compound & system & functional & remark & ¹⁷O C_Q [MHz] & quadrupolar asymmetry \\
\hline
low-density amorphous structure of InGaZnO4 at 5.24 grams per cubic centimetre & O atom (bonded to 1 In and 2 Ga; 2.86 Å from the defect) at interstitial H (charge -1; as H on metal; nearest metals Zn at 1.6 Å, Zn at 1.7 Å, Ga at 3.0 Å, In at 3.1 Å and Zn at 3.1 Å) & r2SCAN & such values missed their lab check; a learned potential made the glass; usually not the lowest form at this charge; includes a lasting rearrangement of the glass & 5.92 & 0.57 \\